DFT results

NH2/NH3-terminated AlN(0001), with NH2 on 3/4 and NH3 on 1/4 of the topmost Al atoms, reaction N-H* + MoCp2H2 → N-MoH(C5H5)2* + H2 (MoCp2H2 = bis(cyclopentadienyl)dihydridomolybdenum), 1.00 nm² periodic slab model by rev-vdW-DF2//r2SCAN+rVV10 (remark: not checked against measurements; other bonds change too; the polar slab has an unscreened field) → overall energy change of reaction from isolated reactants to isolated products 1.73 eV
the reaction CH2CC(O)CCHCHC* + O* → CHCC(O)CCHCHC* + OH* on Ir(111) by rev-vdW-DF2 (remark: not checked against measurements) → energy of reaction with all species adsorbed separately 0.09 eV
I atom transfer from adsorbed SiHI3 to the Si-terminated CoSi2(111) surface, leaving SiHI2* by optB88-vdW//rev-vdW-DF2 (remark: not checked against measurements) → energy of reaction with all species adsorbed separately -1.21 eV
amorphous Al2O3 surface bearing 7.2 OH groups per nm², reaction [C4H9O3P]H* + MoO2Cl2 → [C4H9O3P]MoO2Cl* + HCl at a full inhibitor layer of butylphosphonic acid (bound by BuPO3H2 + OH* → PC4H10O3* + H2O; 5.4 per nm²), less one molecule per cell,, 1.11 nm² periodic slab model by rev-vdW-DF2//r2SCAN+rVV10 (remark: not checked against measurements; one patch of a glass that a learned potential made; the reference layer relaxed to a lower form; the slab has a lower form) → ΔE_rxn (separated reactants → adsorbed products) -0.20 eV, overall energy change of reaction from isolated reactants to isolated products -0.23 eV
amorphous WO3 with 4.1 OH per nm² (a model of tungsten's native oxide), reaction O-H* + Si(nPr)(OMe)3 → O-Si(nPr)(OMe)2* + MeOH (Si(nPr)(OMe)3 = trimethoxy(propyl)silane), 1.46 nm² cell by ωB97M-V//r2SCAN+rVV10 (remark: not checked against measurements; one patch of a glass that a learned potential made) → ΔE_rxn (separated reactants → adsorbed products) -1.67 eV, overall energy change of reaction from isolated reactants to isolated products -0.85 eV, ΔEr for non-interacting reactants going to non-interacting products, with the surface annealed -1.00 eV, energy required to desorb the gaseous product 0.82 eV
breakdown of CHCHC already adsorbed on Co/Si-terminated CoSi(100) into CHC* and CH* by rev-vdW-DF2 (remark: not checked against measurements) → energy of reaction with all species adsorbed separately 0.82 eV
surface reaction NHCH2CH2N_ads → NCH2CH2N_ads + H_ads on NiAl(110), Al/Ni termination by RPBE//rev-vdW-DF2 (remark: not checked against measurements) → energy of reaction with all species adsorbed separately 0.05 eV
decomposition of adsorbed cyclo[CH2CH2CHCHCH] to adsorbed cyclopentadiene and adsorbed H on Rh(211) by r2SCAN+rVV10//rev-vdW-DF2 (remark: not checked against measurements; the slab's lower magnetic state isn't used) → energy of reaction with all species adsorbed separately -0.52 eV
amorphous HfO2 surface bearing 6.7 OH groups per nm², reaction O-H* + MoCl5 → O-MoCl4* + HCl at a full inhibitor layer of ethanol (bound by EtOH + OH* → C2H5O* + H2O; 5.9 per nm²), less one molecule per cell,, 1.19 nm² periodic slab model by rev-vdW-DF2//r2SCAN+rVV10 (remark: not checked against measurements; one patch of a glass that a learned potential made; the separated products may be too high) → overall energy change of reaction from isolated reactants to isolated products 0.46 eV
elementary step CH3NC* + O* → CH2NC* + OH* on Ru(0001) by optB88-vdW//rev-vdW-DF2 (remark: not checked against measurements) → energy of reaction with all species adsorbed separately 0.76 eV
Cl atom transfer from adsorbed NbCl3 to the Si-terminated NbSi2(10-12) surface, leaving NbCl2* by r2SCAN+rVV10//rev-vdW-DF2 (remark: this method puts whole depositions too far uphill; the surface itself rearranges) → energy of reaction with all species adsorbed separately 0.03 eV
bare Co(0001) slab, reaction MoCl5 → MoCl4* + Cl* at a full inhibitor layer of 3-hexyne (bound by hexyne → C6H9* + ½ H2; 3.4 per nm²), less one molecule per cell,, 1.47 nm² periodic slab model by rev-vdW-DF2//r2SCAN+rVV10 (remark: not checked against measurements; its electronic state is in doubt) → ΔE_rxn (separated reactants → adsorbed products) -2.36 eV
dissociation of adsorbed CH2N into CH2* and N* on Si-terminated t-WSi2(112) (tetragonal) by optB88-vdW//rev-vdW-DF2 (remark: not checked against measurements; the surface itself rearranges) → energy of reaction with all species adsorbed separately -0.46 eV
the reaction SiHN(CH3)2* → SiN(CH3)2* + H* on W(110) by RPBE//rev-vdW-DF2 (remark: not checked against measurements) → energy of reaction with all species adsorbed separately -0.93 eV
HF* → F* + H* on Al/Ir-terminated IrAl(110) by RPBE//rev-vdW-DF2 (remark: not checked against measurements) → energy of reaction with all species adsorbed separately -0.94 eV
reaction MoCp(CO)* → Mo(Cp)* + CO* on Mo(110) by RPBE//rev-vdW-DF2 (remark: this method puts whole depositions too far uphill; close to its periodic image, so may depend on the cell's size) → energy of reaction with all species adsorbed separately 0.38 eV
TiSi2(131) surface step CH2CH(ad) → CH2C(ad) + H(ad) (Strukturbericht C54, Si/Ti-terminated, cell edges a < b < c) by rev-vdW-DF2 (remark: not checked against measurements) → energy of reaction with all species adsorbed separately 0.22 eV
reaction Ta(N(CH3)2)(NH2)* → Ta(HN(CH3)2)(NH)* on N-terminated ε-TaN(10-11) by optB88-vdW//rev-vdW-DF2 (remark: this method puts whole depositions too far uphill) → energy of reaction with all species adsorbed separately 0.30 eV
H atom transfer from adsorbed CH2N to the Si-terminated Mo5Si3(110) surface, leaving HCN* by rev-vdW-DF2 (remark: not checked against measurements) → energy of reaction with all species adsorbed separately 0.43 eV
elementary step MoO(NH)Cl3* → MoO(NH)Cl2* + Cl* on β-Mo2N(001) (Mo/N termination) by optB88-vdW//rev-vdW-DF2 (remark: this method puts whole depositions too far uphill) → energy of reaction with all species adsorbed separately -0.93 eV
amorphous SiO2 with 4.1 OH groups per square nanometer, reaction O-H* + O-AlMe2* → (O)2AlMe* + CH4 (later ligand exchange; following O-H* + AlMe3 → O-AlMe2* + CH4; the grafted Al is bonded to one O and one OH of the surface), 1.45 nm² simulation cell by RPBE//r2SCAN+rVV10 (remark: not checked against measurements; one patch of a glass that a learned potential made) → energy change of reaction, final state = separated products -1.00 eV, pre-desorption reaction energy (to adsorbed products) -0.89 eV, energy of desorption of the gaseous product -0.11 eV
splitting of adsorbed SiCl2I into adsorbed SiClI and one chlorine adatom on the silicon-terminated (210) face of HfSi (axis lengths b < c < a) by optB88-vdW//rev-vdW-DF2 (remark: not checked against measurements) → energy of reaction with all species adsorbed separately -0.39 eV
the reaction Al(acac)I2* → Al(acac)I* + I* on Al-terminated θ-CuAl2(001), acac: acetylacetonate by r2SCAN+rVV10//rev-vdW-DF2 (remark: this method puts whole depositions too far uphill; an adsorbate has partly split; the surface itself rearranges) → energy of reaction with all species adsorbed separately -0.31 eV
surface reaction (CH3)2NNH2_ads → CH3N(CH2)NH2_ads + H_ads on single-crystal Cu(111) by optB88-vdW//rev-vdW-DF2 (remark: not checked against measurements) → energy of reaction with all species adsorbed separately 0.66 eV
surface reaction CH3CH2CH2CH3_ads → CH3CH2CH2CH2_ads + H_ads on single-crystal Ni(111) by r2SCAN+rVV10//rev-vdW-DF2 (remark: not checked against measurements) → energy of reaction with all species adsorbed separately 0.03 eV
scission of surface-bound CCCCC into surface-bound CCCC and a carbon adatom on the Al termination of Al3Ti(110) by RPBE//rev-vdW-DF2 (remark: not checked against measurements) → energy of reaction with all species adsorbed separately 0.87 eV
Si(001)-(2×1), bare except at the reaction site, reaction In(CH3)2* → InCH3* + CH3* (decomposition of an adsorbed fragment; the group's CH3 moves to a surface Si atom that is three or more bonds from its site, and its In atom bonds to a surface Si atom that is two bonds from its site) at the two atoms of one dimer (Si-In(CH3)2 and Si-CH3), 2.36 nm² simulation cell by HSE06-D3(BJ)//r2SCAN+rVV10 (remark: not checked against measurements; the surface rearranged as it relaxed) → reaction energy for forming the product at the most favorable site found -1.73 eV
dissociation of SiH2F2* into SiH2F* and F* on Si-terminated hexagonal MoSi2(10-11) by optB88-vdW//rev-vdW-DF2 (remark: not checked against measurements; the surface itself rearranges; a pose with a barely broken bond is lower) → energy of reaction with all species adsorbed separately -0.21 eV
amorphous Si3N4 film surface with NH2 and NH site densities of 4.3 and 4.3 nm⁻², respectively, reaction [C5HF6O2]* + HfCl4 → Cl* + [C5HF6O2]HfCl3 at a full inhibitor layer of hexafluoroacetylacetone (enol) (bound by Hhfac + NH2* → C5HO2F6* + NH3; 1.7 per nm²), less one molecule per cell,, 1.16 nm² periodic slab model by rev-vdW-DF2//r2SCAN+rVV10 (remark: not checked against measurements; its edge-sharing tetrahedra may be unusually reactive; one patch of a glass that a learned potential made; other bonds change too; the slab has a lower form) → ΔE_rxn (separated reactants → adsorbed products) -1.04 eV, overall energy change of reaction from isolated reactants to isolated products -0.05 eV
Cl atom transfer from adsorbed AlH(CH3)2Cl to the Al-terminated Al3Ta(110) surface, leaving AlH(CH3)2* by r2SCAN+rVV10//rev-vdW-DF2 (remark: this method puts whole depositions too far uphill) → energy of reaction with all species adsorbed separately -0.30 eV
Cl atom transfer from adsorbed SiClI3 to the Si-terminated NiSi2(111) surface, leaving SiI3* by optB88-vdW//rev-vdW-DF2 (remark: not checked against measurements) → energy of reaction with all species adsorbed separately -1.23 eV
the reaction SiClOC(CH3)(CHC(CH3)(O))* → SiOC(CH3)(CHC(CH3)(O))* + Cl* on Ni/Si-terminated NiSi(010) (axes b < a < c) by RPBE//rev-vdW-DF2 (remark: not checked against measurements) → energy of reaction with all species adsorbed separately 0.01 eV